fluorite-type PtAl2 [Fm-3m], (111) surface, 13.6 Å film
functional: PW91
remark: doubtful
electronic density of states near the Fermi level (within about 0.2 eV): 0.444 states/eV per atom

ordered W0.5Mo0.5 (001) [P2_1/m], 15.4 Å thin film
functional: PBEsol
electronic density of states near the Fermi level (within about 0.2 eV): 0.655 states/eV per atom

CsCl-type rhodium aluminide (110), 17.0 Å thin film
functional: PBE
electronic density of states near the Fermi level (within about 0.2 eV): 0.304 states/eV per atom

sulfur (11-20) [Pm-3m], 8.9 Å thin film
functional: PBEsol+D3(BJ)
electronic density of states near the Fermi level (within about 0.2 eV): 0.494 states/eV per atom

NbW (010) [Cmme], 9.1 Å thin film
functional: PBEsol
electronic density of states near the Fermi level (within about 0.2 eV): 0.913 states/eV per atom

AuCuSn2 (11-20) [P312], 3.7 Å thin film
functional: PBEsol
electronic density of states near the Fermi level (within about 0.2 eV): 0.422 states/eV per atom

hcp gold (0001), 17.1 Å thin film
functional: revPBE+D3(BJ)
electronic density of states near the Fermi level (within about 0.2 eV): 0.317 states/eV per atom

eta-AuSn4 (001) [Ccce], 13.1 Å thin film
functional: r2SCAN
electronic density of states near the Fermi level (within about 0.2 eV): 0.475 states/eV per atom

YNiSi3 [Cmmm]
functional: PBEsol
electronic density of states near the Fermi level (within about 0.2 eV): 0.275 states/eV per atom

silver (0001) [R-3m], 14.0 Å thin film
functional: PBEsol
electronic density of states near the Fermi level (within about 0.2 eV): 0.298 states/eV per atom

ordered TiSi0.5Ge0.5 [P-6m2]
functional: revPBE
remark: doubtful
electronic density of states near the Fermi level (within about 0.2 eV): 0.466 states/eV per atom

VSn2S2Se4 [C2/m], 2D form, layer number N = 1
functional: PBE+D3(BJ)
electronic density of states near the Fermi level (within about 0.2 eV): 0.511 states/eV per atom
DOS spin polarization near EF: 64.74 %
maximum atom-resolved spin moment: 1.165 μB